DFT results

* unsupported ultrathin film of alpha-phase Al2O3 (corundum, R-3c) consisting of 8 cation layers parallel to (01-12), both surfaces with 1 × (2 F in place of one O) per 24 Å² cell each, indexed to a 4.8 Å × 4.8 Å × 13.0 Å cell: r²SCAN+rVV10 (remark: the same calculation in HSE06 missed its lab check; the k-mesh can miss a band edge) ionisation energy (from the bulk band edge, mean of both faces) 9.93 eV
* ZrF4(100) in the β phase, reaction ZrI3* + F* + SiI4(g) → ZrI4* + SiFI3(g) at a top Zr atom (originally bonded to 6 F), 1.54 nm² supercell: r²SCAN+rVV10 (remark: not checked against measurements) reaction energy of the ligand's uptake 0.53 eV
* hydroxylated wz-ZnO(0001) with 5.6 bridging OH per nm², reaction O-H* + GaCl3 → O-GaCl2* + HCl (first ligand exchange), 1.08 nm² supercell: RPBE//r²SCAN+rVV10 (remark: not checked against measurements; the polar slab has an unscreened field) adsorption energy before reaction (negative if bound) -1.64 eV, reaction energy (from the separated reactants to the separated products) -0.64 eV, reaction energy (from the separated reactants to the adsorbed products, before desorption) -0.63 eV, desorption energy of the gaseous product -0.02 eV
* a-SiO2 with OH coverage of 4.1 nm⁻², Ta atom (in a molecule with no bond to the surface; bonded to 5 N) of intact adsorbed Ta(NMe2)5, surface coverage 0.69 nm⁻²: HSE06 ΔSCF on r²SCAN+rVV10 geometries (remark: not checked against measurements; one small patch, and a learned potential made the glass; the surface is metastable, as it has a lower form; at best metastable, as a reacted form is lower; less sure for a transition metal in a compound) core-level Ta 4f7/2 binding-energy shift (relative to Ta bonded to 5 N in gaseous Ta(NMe2)5) 0.06 eV
* PSG with a cation fraction P/(P + Si) of 1/9 (model Si32P4O74), one triplet O2 molecule: transition-state theory on PBE0-D3(BJ) on r²SCAN+rVV10 geometries (remark: not checked against measurements; the glass is a bond-switching model; the search can miss sites where the gas takes an electron or reacts; uncertain by an order of magnitude or more; a real film may be far more permeable) log10 of the permeability in mol/(m s Pa) (dilute gas, 25 °C, median over 5 cells) -29.4, log10 of the permeability in mol/(m s Pa) (dilute gas, 200 °C, median over 5 cells) -24.2, log10 of the permeability in mol/(m s Pa) (dilute gas, 400 °C, median over 5 cells) -21.6, log10 of the permeability in mol/(m s Pa) (dilute gas, 900 °C, median over 5 cells) -18.7
* amorphous ternary oxide containing gallium and zinc in a mole ratio of 5 to 1, H atom (no metal; nearest O at 2.75 and 2.83 Å; H at 0.746 Å) at an O vacancy holding two H (charge +1; as H2; the missing O was bonded to 3 Ga; nearest metals Ga at 1.7 Å, Ga at 2.6 Å, Ga at 2.8 Å, Ga at 2.9 Å and Ga at 3.4 Å): LAK on r²SCAN geometries (remark: a learned potential made the glass; this form is never the stable one in HSE06) net s spin on the atom (in its PAW sphere) 0.001 electrons
* freestanding ZrO2 membrane with (101) faces and 8 cation layers, derived from the polar oIII polymorph (Pca2_1), c-axis polarization, per 37 Å² cell: 1 extra NH2⁻ on the positive side, 1 extra H⁺ on the negative side: r²SCAN+rVV10 (remark: not checked against measurements) surface stress along the cell's 5.06 Å edge (positive if tensile) 0.28 N/m, surface stress perpendicular to the cell's 5.06 Å edge (positive if tensile) 4.72 N/m, magnitude of the shear surface stress along the cell's 5.06 Å edge 1.07 N/m
* Pd/1T-PtS2 monolayer with one upper-face S monovacancy (one Pd atom, no substrate): r²SCAN+rVV10 (remark: this method missed its lab check) binding energy (at its deepest site, against the free atom, positive if bound) 4.76 eV, energy relative to the free atom (at the transition state for passing through) -0.99 eV, energy relative to bulk Pd (at its deepest site) -0.32 eV, energy relative to bulk Pd (at the transition state for passing through) 3.45 eV, energy relative to an adatom on the pristine sheet (at its deepest site) -2.05 eV, energy relative to an adatom on the pristine sheet (at the transition state for passing through) 1.72 eV
* bare Ir(111) surface, C atom (in CH3; bonded to 3 H, and to Ir of the surface) of reacted ZnMe2 (split into CH3Zn (on Ir) and CH3 (on Ir)), surface coverage 0.98 nm⁻²: RPBE ΔSCF on r²SCAN+rVV10 geometries (remark: its lab check passed, but had no case like this; other products may be lower) core-level C 1s binding energy (from the Fermi level, calibrated to one measured line) 282.69 eV
* bare Cu(111), surface Cu atom (bonded to 9 Cu, and to Cl of the adsorbate; 0.1 Å above the adsorbate-free surface's top heavy atom) beside intact adsorbed SiMe3Cl, coverage 1.14 per nm²: PBEsol ΔSCF on r²SCAN+rVV10 geometries (remark: its lab check passed, but had no case like this) core-level Cu 2p3/2 binding energy (from the Fermi level, calibrated to one measured line) 932.54 eV, core-level Cu 2p3/2 binding-energy shift (relative to the substrate's own line) -0.27 eV
* TiO2 glass, one Ar atom, deepest energy well in a single cell, centered 2.3 Å from the closest atom of the undisturbed matrix, with a closest contact of 2.58 Å between Ar and O: rev-vdW-DF2 on r²SCAN+rVV10 geometries (remark: not checked against measurements; a learned potential made the glass) solution energy (from the free gas, negative if bound) 1.28 eV
* gas-phase dissociative ionization e⁻ + MoO2Cl(OMe) → MoO2Cl + OCH3⁺ (rearranged) + 2 e⁻: r²SCAN-D4//ωB97X-D3(BJ) (remark: not checked against measurements) thermochemical threshold energy at 0 K 11.61 eV
* wurtzite-structure Al0.75Sc0.25N with 6.25% cation-site occupancy by zirconium and 2.08% charge-compensating metal-site vacancies, zero pressure, one Al32Sc12Zr3N48 SQS, single-domain state: r²SCAN+rVV10 (remark: not checked against measurements) elastic constant C11 303 GPa, elastic constant C12 154 GPa, elastic constant C13 127 GPa, elastic constant C33 220 GPa, elastic constant C44 106 GPa
* reaction Ti(N(CH3)2)2(NH2)(Cp)* → Ti(N(CH3)2)2(Cp)* + NH2* on N/Ti-terminated TiN(100): RPBE//rev-vdW-DF2 activation barrier from the adsorbed reactant 0.81 eV
* OH/NH-terminated β-Si3N4(0001) (6.0 OH/nm², 6.0 NH/nm²), etch step (*N)2(*NH)Si(OH) + HCl(g) → (*N)2(*NH)SiCl + H2O(g) (HCl replacing OH), cell area 1.50 nm²: r²SCAN+rVV10 (remark: the surface is metastable, as it has a lower form) zero-point correction to the activation barrier (from the adsorbed state) 0.07 eV, zero-point correction to the transition-state energy (relative to the separated reactants) 0.12 eV, zero-point correction to the adsorption energy before reaction 0.05 eV, zero-point correction to the reaction energy (from the separated reactants to the separated products) 0.03 eV
* perovskite (SrTiO3)_4 containing 3 substitutional Ba at Sr positions, lowest arrangement found, (001) film at -2% biaxial strain, space group P4mm: r²SCAN+rVV10 (remark: not checked against measurements; for one orientation of the dopants) strain energy relative to the stress-free cell 28.0 meV per formula unit, mean in-plane stress (positive if tensile) -4.4 GPa
* glassy HfF4, top Hf atom (originally bonded to 6 F) carrying 4 Cl (the surface has 4 F fewer), 1.39 nm² supercell: r²SCAN+rVV10 (remark: a state may be metastable; one site of one small amorphous model) Bader charge of the Hf atom 2.57 e, total Bader charge of the ligands -2.43 e, outward displacement of the Hf atom 0.35 Å, length of the Hf atom's shortest bond to the surface 2.12 Å, number of the Hf atom's remaining bonds to the surface 2
* amorphous La2O3 on amorphous HfO2, O atom (bonded to 4 La at 2.33 to 2.57 Å; 5.7 Å into the amorphous La2O3 from the interface) in a stack: DFT-HSE06 (remark: one small model of the interface) intrinsic-atomic-orbital (IAO) charge of O (ground state) -0.70 e
* gaseous Mo(SiH3)Cl3: ωB97X-D3(BJ) dipole moment 0.26 D
* gas-phase reaction SiCl2(CH3)2 → SiCl2CH3 + CH3: a collision-limit estimate on r²SCAN-D4//PBE0-D3(BJ) with Lindemann falloff (remark: not checked against measurements) log10 of an upper bound on the rate constant in s⁻¹ (300 °C, in 100 Pa of N2) -13.9
* Al3Y (P6_3/mmc), point defect Al_i: DFT-r2SCAN (remark: not checked against measurements) effective formation energy (stoichiometric crystal at 300 °C) 3.33 eV
* the reaction Ni(PF3)4(g) + SiH2Cl2(g) → NiSi(s) + 4 PF3(g) + 2 HCl(g): ωB97M-V with measured sublimation enthalpies and rev-vdW-DF2's formation energy of the solid (remark: this method missed its lab check) reaction enthalpy at 298 K 1.44 eV
* gas-phase reaction MoO2Br2 + Si(OH)(NH2)3 → MoO(OSi(NH2)3)(OH)Br2, second reactant: a molecular model of a silanol on nitride; surface modeled: silicon nitride: r²SCAN-D4//ωB97X-D3(BJ) (remark: not checked against measurements; the new group bends back onto the metal, which a surface may not allow) reaction enthalpy at 298 K -55.7 kJ/mol
* the aqueous cleavage of the Si-O bond of Si(OSiH3)3-OH (a cluster model of SiO2) by F⁻, 3 further explicit waters, etchant at 1 mol/L, associative path: PBE0-D3(BJ)/SMD//B3LYP-D4 (remark: this method missed its lab check; the change with temperature is unreliable) log10 of the Eyring rate per bond in s⁻¹ (80 °C, 1 mol/L of etchant) -2.5